Calculated properties

At the r2SCAN meta-GGA level, triclinic Mo1 Nb1 W8 (P-1) (biaxial ε_∥ = -3%, (001) plane) shows a lowest optical phonon at the zone centre (negative if imaginary) of 141.5 cm⁻¹.

According to DFT (PBEsol), tetragonal Al4 Ga1 N2 Sb3 (I-4m2) has a lowest optical phonon at the zone centre (negative if imaginary) of 29.90 cm⁻¹.

At the PBEsol+SOC level, cubic In1 La1 Y1 Zn1 (F-43m) shows a lowest optical phonon at the zone centre (negative if imaginary) of 93.46 cm⁻¹.

At the r2SCAN meta-GGA level, L12 PtPd3 (Pm-3m) shows a lowest optical phonon at the zone centre (negative if imaginary) of 133.8 cm⁻¹.